Calculated properties

We ran DFT-HSE06 on magnesium-site lithium (Li_Mg) in monoclinic Au3 Cu1 Mg1 (C2/c) (1 out of 6) and found that its substitution energy is 0.2 eV.